We ran hybrid DFT (HSE06) on a neutral Ca vacancy in Ba5Ca (Amm2) (36-atom cell, Ca-rich) (remark: doubtful: it includes the strain energy of another functional's geometry) and found that its formation energy is 0.95 eV. When neutral germanium on the silver site in Ag1 Ba1 Ge1 Mg2 (I4mm) (25-atom supercell, elemental reference states) is calculated with DFT (r2SCAN), the formation energy is -0.81 eV. We ran r2SCAN+SOC on neutral helium at an interstitial site in Al1 Ca5 Ga2 (Fmmm) (32-atom supercell, elemental reference states) (remark: doubtful: it includes the strain energy of another functional's geometry) and found that its formation energy is 0.53 eV. When a neutral vacant barium site (site 1 of 2) in Ba3 Ni1 O9 Ru2 (P-3m1) (30-atom supercell, elemental reference states) is calculated with DFT (r2SCAN) (remark: not the ground state; doubtful), the formation energy is 9.74 eV. When a neutral Al vacancy (next to 6 Al, 3 Cu and 3 Ni) in NiCuAl3 (R3m) (35-atom cell, from the pure elements) is calculated with r2SCAN+rVV10, the formation energy is 1.80 eV. We ran DFT (r2SCAN) on a neutral vacant iridium site (site 3 of 4) in Cr1 Ir9 Nb2 (P4/mmm) (48-atom supercell, elemental reference states) and found that its formation energy is 2.95 eV. We ran TPSS on a neutral Pd vacancy in Sr2Pd3Ge (R-3m) (24-atom cell, from the pure elements) (remark: doubtful: it includes the strain energy of another functional's geometry) and found that its formation energy is 1.64 eV. When a neutral Hg vacancy in MgHgSeTe (Pmm2) (32-atom cell, from the pure elements) is calculated with PET-MAD-S 1.6 (machine-learned potential), the formation energy is 1.73 eV. We ran DFT-PBEsol on a neutral Al vacancy in YCu3Al2 (P6/mmm) (54-atom cell, from the pure elements) and found that its formation energy is 1.79 eV. When neutral sulfur on the tungsten site (3-fold site) in S5 Te3 V2 W2 (Pm) (24-atom supercell, elemental reference states) is calculated with r2SCAN+D3(BJ), the formation energy is 2.73 eV. When neutral titanium on the silicon site (next to 1 Ni, 3 Si and 3 Ti) in Co1 Ni2 Si10 Ti2 (R-3m) (45-atom supercell, elemental reference states) is calculated with hybrid DFT (HSE06) (remark: doubtful: it includes the strain energy of another functional's geometry), the formation energy is 1.12 eV. We ran DFT (r2SCAN) on a neutral W vacancy (site 2 of 3) in W3MoSeTe7 (P3m1) (36-atom cell, from the pure elements) (remark: doubtful: it includes the strain energy of another functional's geometry) and found that its formation energy is 3.07 eV.